{"compound": "SrZnGa3", "space_group": "I-4m2", "method": "r2SCAN meta-GGA", "resistivity times mean free path along worst axis [×10⁻¹⁶ Ω m²]": 29.5}
{"compound": "trigonal NiSn2F6", "space_group": "P-3, no. 147", "method": "r2SCAN+U+rVV10", "volume [Å³ per atom]": 13.9}
{"compound": "Nb2CrMn3", "space_group": "R-3m", "method": "r2SCAN meta-GGA", "reflectance (450 nm) [%]": 58, "reflectance (550 nm) [%]": 58, "reflectance (633 nm) [%]": 59, "reflectance (650 nm) [%]": 59}
{"compound": "ScRh6Ga5", "space_group": "Cmmm", "method": "r2SCAN meta-GGA", "absorption of a small sphere in water (400 to 700 nm) [μm²/μm³]": 13, "absorption of a small sphere in water (700 to 1350 nm) [μm²/μm³]": 6.1}
{"compound": "CuS2O7", "space_group": "P-1", "method": "r2SCAN meta-GGA", "gap slope with pressure [meV/GPa]": -46.8, "calculated gap slope with log volume [eV]": 1.63, "log moment slope with log volume": -0.01, "hydrostatic bulk modulus [GPa]": 34.7}
{"compound": "monoclinic CaMgGe2O6", "space_group": "C2/c, no. 15", "method": "r2SCAN meta-GGA", "energy above hull [meV/atom]": 70, "cohesive energy [eV/atom]": 5.25, "density [g/cm³]": 4.15}
{"compound": "tetragonal Zr2In3", "space_group": "P4/m, no. 83", "method": "r2SCAN meta-GGA", "absorption of a small sphere in water (400 to 700 nm) [μm²/μm³]": 12, "absorption of a small sphere in water (700 to 1350 nm) [μm²/μm³]": 5.1}
{"compound": "SrMn2CrF8", "space_group": "Cmmm", "method": "r2SCAN + spin-orbit coupling", "magnetic anisotropy constant [MJ/m³]": 0.38, "magnetic anisotropy energy [meV per magnetic atom]": 0.14}
{"compound": "orthorhombic Ta2NiS5", "space_group": "Cmcm, no. 63", "method": "r2SCAN+rVV10", "quadrupole coupling size (Ta) [MHz]": 482, "highest NQR line (Ta) [MHz]": 98.5}
{"compound": "tetragonal Mg2HfRh3", "space_group": "P4/mmm, no. 123", "method": "r2SCAN meta-GGA", "mean Bader charge (Mg) [e]": 1.58, "mean Bader charge (Hf) [e]": 1.66, "mean Bader charge (Rh) [e]": -1.61}
{"compound": "tetragonal BaCo2V2O8", "space_group": "I4_1/acd, no. 142", "method": "r2SCAN+U", "electrons per atom (filled shells, Ba 5p)": 5.9, "band centre from the valence band top (filled shells, Ba 5p) [eV]": -10.87, "electrons per atom (filled shells, Co 3d)": 7.1, "band centre from the valence band top (filled shells, Co 3d) [eV]": -2.56, "electrons per atom (filled shells, V 3d)": 2.9, "band centre from the valence band top (filled shells, V 3d) [eV]": -3.74}
{"compound": "monoclinic Cs2Zn2CrTe4", "space_group": "C2/m, no. 12", "method": "r2SCAN+rVV10", "hole mass (at 3° from the normal to the bc plane) [m_e]": 3.1, "hole mass (at 3° from c) [m_e]": 15, "hole mass (along b) [m_e]": 16}
{"compound": "orthorhombic Ca4AgGa3", "space_group": "Pmm2, no. 25", "method": "r2SCAN meta-GGA", "reflectance (450 nm) [%]": 55, "reflectance (550 nm) [%]": 58, "reflectance (633 nm) [%]": 64, "reflectance (650 nm) [%]": 64}
{"compound": "orthorhombic RuSi", "space_group": "Immm, no. 71", "method": "r2SCAN meta-GGA", "reflectance (450 nm) [%]": 42, "reflectance (550 nm) [%]": 39, "reflectance (633 nm) [%]": 38, "reflectance (650 nm) [%]": 37}
{"compound": "monoclinic Sc3AuSi3", "space_group": "C2/m, no. 12", "method": "r2SCAN meta-GGA", "mean Bader basin volume (Sc) [Å³]": 11.7, "mean Bader basin volume (Au) [Å³]": 24.3, "mean Bader basin volume (Si) [Å³]": 22.0}
{"compound": "rhombohedral Sr3Sc(BO3)3", "space_group": "R-3, no. 148", "method": "r2SCAN meta-GGA", "elastic constant (C11) [GPa]": 140, "elastic constant (C12) [GPa]": 51.1, "elastic constant (C13) [GPa]": 55.8, "elastic constant (C33) [GPa]": 197, "elastic constant (C44) [GPa]": 50.5, "elastic constant (C14) [GPa]": -1.4}